DFT results

Ti2V3Cr (R-3m); r2SCAN; abs(CQ) for V 0.470 MHz; highest pure quadrupole resonance frequency of vanadium 0.096 MHz; electric field gradient Vzz at Cr 2.37 ×10²¹ V/m²; EFG asymmetry parameter η at the Cr site 0.00; abs(CQ) for Cr 8.60 MHz; highest pure quadrupole resonance frequency of chromium 4.30 MHz
RbBaSiO3(OH) (P21); r2SCAN; abs(CQ) for Ba 77.8 MHz; highest pure quadrupole resonance frequency of barium 41.0 MHz; electric field gradient Vzz at H 2.77 ×10²¹ V/m²; EFG asymmetry parameter η at the H site 0.07; abs(CQ) for H 0.191 MHz; highest pure quadrupole resonance frequency of hydrogen 0.147 MHz
La2Au4Ge3Sb (P-4m2); r2SCAN; abs(CQ) for Sb 199 MHz; highest pure quadrupole resonance frequency of antimony 59.7 MHz
MgTiAuIn (P4mm); r2SCAN; abs(CQ) for Ti 8.07 MHz; highest pure quadrupole resonance frequency of titanium 1.73 MHz; electric field gradient Vzz at In -6.06 ×10²¹ V/m²; EFG asymmetry parameter η at the In site 0.15; abs(CQ) for In 113 MHz; highest pure quadrupole resonance frequency of indium 18.8 MHz
MgPd6Sb (P4/mmm); r2SCAN; abs(CQ) for Sb 9.20 MHz; highest pure quadrupole resonance frequency of antimony 2.76 MHz
Tb2Ni2Zn (Immm); r2SCAN; abs(CQ) for Zn 22.3 MHz; highest pure quadrupole resonance frequency of zinc 6.28 MHz
Ba4As2S (Fd-3m); r2SCAN+rVV10; abs(CQ) for As 45.1 MHz; highest pure quadrupole resonance frequency of arsenic 22.6 MHz; electric field gradient Vzz at S 0.00 ×10²¹ V/m²
K3La2BiS6 (C2/m); r2SCAN+rVV10; abs(CQ) for Bi 45.9 MHz; highest pure quadrupole resonance frequency of bismuth 7.66 MHz
MgHf (P4/nmm); r2SCAN; abs(CQ) for Hf 208 MHz; highest pure quadrupole resonance frequency of hafnium 44.6 MHz
LaZr2Cu (P4mm); r2SCAN; abs(CQ) for Cu 13.5 MHz; highest pure quadrupole resonance frequency of copper 6.73 MHz
TiNi5Ga2 (I4/mmm); r2SCAN; abs(CQ) for Ga 16.5 MHz; highest pure quadrupole resonance frequency of gallium 8.24 MHz
SrGaSiH (P3m1); r2SCAN; abs(CQ) for H 0.023 MHz; highest pure quadrupole resonance frequency of hydrogen 0.017 MHz
CaPdAsO6 (P312); r2SCAN; abs(CQ) for As 16.9 MHz; highest pure quadrupole resonance frequency of arsenic 8.43 MHz; electric field gradient Vzz at O -9.78 ×10²¹ V/m²; EFG asymmetry parameter η at the O site 0.85; abs(CQ) for O 6.06 MHz; highest pure quadrupole resonance frequency of oxygen 1.64 MHz
K2LiSbBr6 (R-3); r2SCAN+rVV10; abs(CQ) for Li 0.013 MHz; highest pure quadrupole resonance frequency of lithium 0.006 MHz; electric field gradient Vzz at Sb 0.56 ×10²¹ V/m²; EFG asymmetry parameter η at the Sb site 0.00; abs(CQ) for Sb 7.32 MHz; highest pure quadrupole resonance frequency of antimony 2.20 MHz
ScTi2Co2 (I4/mmm); r2SCAN; abs(CQ) for Ti 20.5 MHz; highest pure quadrupole resonance frequency of titanium 4.40 MHz; electric field gradient Vzz at Co -0.52 ×10²¹ V/m²; EFG asymmetry parameter η at the Co site 0.00; abs(CQ) for Co 5.26 MHz; highest pure quadrupole resonance frequency of cobalt 1.13 MHz
ZrTaNb (Imma); r2SCAN; abs(CQ) for Ta 1038 MHz; highest pure quadrupole resonance frequency of tantalum 222 MHz; electric field gradient Vzz at Nb 10.6 ×10²¹ V/m²; EFG asymmetry parameter η at the Nb site 0.27; abs(CQ) for Nb 82.1 MHz; highest pure quadrupole resonance frequency of niobium 13.6 MHz
Sr2Ni2Sn2N (C2/m); r2SCAN; abs(CQ) for N 0.846 MHz; highest pure quadrupole resonance frequency of nitrogen 0.660 MHz
CaLaAuTe3 (Cmcm); r2SCAN+rVV10; abs(CQ) for La 10.2 MHz; highest pure quadrupole resonance frequency of lanthanum 2.09 MHz
CsLa2CuS4 (Cmcm); r2SCAN+rVV10; abs(CQ) for La 8.52 MHz; highest pure quadrupole resonance frequency of lanthanum 1.83 MHz; electric field gradient Vzz at Cu -2.03 ×10²¹ V/m²; EFG asymmetry parameter η at the Cu site 0.01; abs(CQ) for Cu 10.8 MHz; highest pure quadrupole resonance frequency of copper 5.40 MHz
BaCa2SbAs (P4mm); r2SCAN+rVV10; abs(CQ) for Ca 4.32 MHz; highest pure quadrupole resonance frequency of calcium 0.920 MHz; electric field gradient Vzz at Sb -0.103 ×10²¹ V/m²; EFG asymmetry parameter η at the Sb site 0.00; abs(CQ) for Sb 1.35 MHz; highest pure quadrupole resonance frequency of antimony 0.405 MHz
SrCaMg2Bi4 (I4mm); r2SCAN+rVV10; abs(CQ) for Ca 0.228 MHz; highest pure quadrupole resonance frequency of calcium 0.049 MHz; electric field gradient Vzz at Mg 0.09 ×10²¹ V/m²; EFG asymmetry parameter η at the Mg site 0.93; abs(CQ) for Mg 0.412 MHz; highest pure quadrupole resonance frequency of magnesium 0.110 MHz
SrPdN (P4_2/mmc); r2SCAN; abs(CQ) for N 0.499 MHz; highest pure quadrupole resonance frequency of nitrogen 0.394 MHz
Yb4As2O (I4/mmm); r2SCAN; abs(CQ) for O 2.38 MHz; highest pure quadrupole resonance frequency of oxygen 0.714 MHz
Rb3NaTh2S6 (C2/m); r2SCAN+rVV10; abs(CQ) for Th 805 MHz; highest pure quadrupole resonance frequency of thorium 241 MHz
CoNi2IrAl4 (R-3m); r2SCAN; abs(CQ) for Ni 1.22 MHz; highest pure quadrupole resonance frequency of nickel 0.612 MHz
BaPd2In2 (C2/m); r2SCAN; abs(CQ) for Pd 155 MHz; highest pure quadrupole resonance frequency of palladium 44.3 MHz; electric field gradient Vzz at In 5.38 ×10²¹ V/m²; EFG asymmetry parameter η at the In site 0.04; abs(CQ) for In 100 MHz; highest pure quadrupole resonance frequency of indium 16.7 MHz
Tl2AgCu2F7 (I4/mmm); r2SCAN+U; abs(CQ) for Cu 151 MHz; highest pure quadrupole resonance frequency of copper 75.3 MHz
Hf3NiIr2Zn2Al (Amm2); r2SCAN; abs(CQ) for Zn 6.54 MHz; highest pure quadrupole resonance frequency of zinc 1.95 MHz; electric field gradient Vzz at Al 0.62 ×10²¹ V/m²; EFG asymmetry parameter η at the Al site 0.16; abs(CQ) for Al 2.21 MHz; highest pure quadrupole resonance frequency of aluminum 0.659 MHz
ZnCoTeO6 (P-31c); r2SCAN+U; abs(CQ) for Co 138 MHz; highest pure quadrupole resonance frequency of cobalt 29.6 MHz; electric field gradient Vzz at Te 5.49 ×10²¹ V/m²; EFG asymmetry parameter η at the Te site 0.00; electric field gradient Vzz at O -13.1 ×10²¹ V/m²; EFG asymmetry parameter η at the O site 0.32
CaFeRuB2 (I-4m2); r2SCAN; abs(CQ) for B 1.49 MHz; highest pure quadrupole resonance frequency of boron 0.752 MHz
Sr2Zn2Al (Immm); r2SCAN; abs(CQ) for Zn 11.6 MHz; highest pure quadrupole resonance frequency of zinc 3.28 MHz; electric field gradient Vzz at Al 1.55 ×10²¹ V/m²; EFG asymmetry parameter η at the Al site 0.12; abs(CQ) for Al 5.49 MHz; highest pure quadrupole resonance frequency of aluminum 1.64 MHz
MoCr (Imma); r2SCAN; abs(CQ) for Cr 4.20 MHz; highest pure quadrupole resonance frequency of chromium 2.34 MHz